r2SCAN run on TlMnTc2O8 (space group C2/m, No. 12) finished: sizes of spin moments (with spin-orbit coupling, Mn) = 3.84 μB, net spin moment (with spin-orbit coupling) = 4.00 μB per formula unit